Simulation summary

crystal; symmetry; functional; D(E) averaged from about 0.4 eV below to about 0.4 eV above E_F [states/eV per atom]
TiMoS2Se2; P3m1; LDA; 0.301